zinc atom replacing hafnium in a free-standing 1T-HfS2 monolayer by rev-vdW-DF2 (remark: a lower bound, as the guest's own compounds aren't counted; not checked against measurements) => defect formation energy in the neutral charge state, Hf-rich limit, hcp Zn reference 5.28 eV, defect formation energy in the neutral charge state, S-rich limit, hcp Zn reference 0.57 eV
exit-channel complex of the gas-phase TaH2F3 + AlH3 → TaH3F2 + AlH2F ligand exchange, multiplicity = 1 by ωB97X-D3(BJ) => aluminum–fluorine distance for the bond that the reaction forms 1.66 Å, MBO(Al–F) for the bond formed during the reaction 1.07
a-HfO2/ML-WS2, O atom (bonded to 3 Hf at 2.04 to 2.51 Å; 1.9 Å from the defect's centre; 2.8 Å into the amorphous HfO2 from the interface) at an O vacancy (charge +2; 2.1 Å into the amorphous HfO2 from the interface) in a stack by HSE06 ΔSCF on HSE06+D3(BJ) geometries (remark: atoms' shifts narrowly missed their lab check; one small model of the interface; includes a wider rearrangement of the stack) => defect-induced shift in the O 1s binding energy of the same atom 0.50 eV
gas-phase formation of Ga(C2H5)2(PH2) and C2H6 from Ga(C2H5)3 and PH3 by protonolysis by PBE0-D3(BJ)//ωB97X-D3(BJ) (remark: the same calculation in ωB97M-V missed its lab check on activation energies) => singlet TS enthalpy relative to isolated reactants (T = 298 K) 76.1 kJ/mol
gaseous CpH, name: cyclopentadiene by binary-encounter-Bethe (BEB) theory on G0W0 levels//ωB97X-D3(BJ) (remark: this method missed its lab check) => maximum total electron-impact ionization cross section 12.4 Å²
gallium monoarsenide (GaAs), complex formed by a gallium monovacancy and boron replacing gallium, charge 0, spin 3/2, about Cs symmetry, nucleus: Ga with 4 As at 2.44 to 2.49 Å, 2.49 Å from the atom with the most spin, mean of 2 alike by r2SCAN on HSE06 geometries (remark: the ground state is unsure) => Voronoi spin population of the atom 0.013 electrons
the aqueous cleavage of the Si-O bond of Si(OH)2-O in the ring Si(OH)2O(SiH2O)2 (a cluster model of strained SiO2) by HF with HCl, 3 further explicit waters, etchant at 1 mol/L, its parts already together, associative path by ωB97M-V/SMD//B3LYP-D4 (remark: this method missed its lab check; the change with temperature is unreliable) => Gibbs free energy barrier at 80 °C (largest rise from the reactants or any preceding minimum) 69.2 kJ/mol, log10(k_Eyring/s⁻¹) per bond at 80 °C with 1 mol/L pre-associated etchant 2.6
IrAl in Pm-3m, copper diffusion via vacancies, substitutional on the Al site, paired with V_Al by PBEsol on r2SCAN geometries (remark: not checked against measurements; may not be converged with the cell's size) => binding energy of the solute–vacancy pair (positive values mean binding) -0.24 eV
reaction NiCp(NO)* → Ni(cyclo[CCHCHCHCH])(NO)* + H* on Ni/Si-terminated NiSi(111) precovered with 2.6 N(CH3)2 per nm², supercell area of 1.16 nm² by harmonic transition-state theory on rev-vdW-DF2 (remark: this method missed its lab check on clean surfaces' barriers; the layer rearranges into a higher form than its reference, and a lower one may exist; an adsorbed state may be short-lived; a lower path may have been missed; may be too fast, as any rise to the separated fragments isn't counted) => log10 of the rate constant of the forward reaction in s⁻¹ at 200 °C -1.8, log10 of the rate constant of the forward reaction in s⁻¹ at 300 °C 0.8, log10 of the rate constant of the forward reaction in s⁻¹ at 400 °C 2.8
indium zinc oxide (amorphous, 1 In per 2 Zn), O atom (bonded to 4 Zn; 3.13 Å from the defect) at an O vacancy (charge 0; the missing O was bonded to 1 In and 3 Zn; nearest metals Zn at 1.6 Å, In at 1.6 Å, Zn at 2.2 Å, Zn at 2.8 Å and In at 3.3 Å) by DFT-r2SCAN (remark: not checked against measurements; a learned potential made the glass; it may ionize in a larger cell; with the core hole its sign may differ) => initial-state oxygen 1s core-electron binding energy minus its mean value in the film without defects 0.39 eV, O 1s BE shift (initial state only, same atom, defective minus pristine) -0.09 eV
added Fe atom in a-HfO2, charge state +2, EF at midgap, averaged over the lowest-energy site of each cell by DD-PBE0 on r2SCAN geometries (remark: not checked against measurements; a learned potential made the glass; the glass settled further in some cells) => incorporation energy relative to an isolated Fe atom -4.02 eV
monoclinic ZrO2 in P21/c, Zn on Zr's site, net spin 1 μB at charge -1 and 0 μB at charge -2 by DFT-HSE06 (remark: one charge is never the lowest (negative U); from an extrapolated curve; such barriers missed their lab check, and real ones can be far lower) => Eb (Marcus), electron capture, q = -1 1.70 eV